First-principles data

GGA-PBEsol gives the tetragonal Ta5Mo2(100) surface [I4/mmm, No. 139] (film thickness 8.1 Å) a work function φ of 3.94 eV. GGA-PBEsol predicts that the tetragonal Ca2Mg3La(110) surface [P4/mmm, No. 123] (film thickness 11.0 Å) has a work function φ of 3.11 eV. BEEF-vdW gives the (11-20) surface of HfTiInN [P-3m1] (7.9 Å film) a work function φ of 3.72 eV. r2SCAN+SOC predicts that the (11-20) surface of In5P4As [R-3m] (7.7 Å film) has a work function φ of 4.88 eV. DFT-LDA gives the (10-10) surface of Ti3MoAl2 [P-3m1] (15.4 Å film) a work function φ of 4.12 eV. MS1 predicts that the monoclinic Sr6N2OF3(010) surface [C2/m, No. 12] (film thickness 5.6 Å) has a work function φ of 2.31 eV. HSE predicts that the monoclinic PtNi2(010) surface [C2/m, No. 12] (film thickness 3.7 Å) (remark: doubtful) has a work function φ of 4.96 eV. r2SCAN+rVV10 gives the tetragonal Ti2TaCo3(101) surface [P4/mmm, No. 123] (film thickness 11.0 Å) a work function φ of 4.09 eV. DFT-LDA gives a (11-20) film of NiSn (about 14 Å thick) a work function φ of 4.72 eV. HSE predicts that the tetragonal Ir3CuAl4(110) surface [P4/mmm, No. 123] (film thickness 8.4 Å) has a work function φ of 5.13 eV. PBEsol+D3 gives the tetragonal Ag2Sn(100) surface [I4/mmm, No. 139] (film thickness 7.3 Å) a work function φ of 4.33 eV. rVV10 gives a sheet of HfNbSn2S8 [Pm] (1 layer) a work function φ of 5.88 eV. r²SCAN predicts that the cubic Rb2NbCl6(111) surface [Fm-3m, No. 225] (film thickness 11.5 Å) has a work function φ of 3.95 eV. r²SCAN predicts that the (001) surface of La3PSe2 [Immm] (6.4 Å film) (remark: doubtful) has a work function φ of 2.47 eV. MS1 predicts that the (11-20) surface of MnRhAs [P63mc] (8.1 Å film) has a work function φ of 4.59 eV. v2-sregTM predicts that the rhombohedral MgSc2O(11-20) surface [R3m, No. 160] (film thickness 6.4 Å) has a work function φ of 3.23 eV.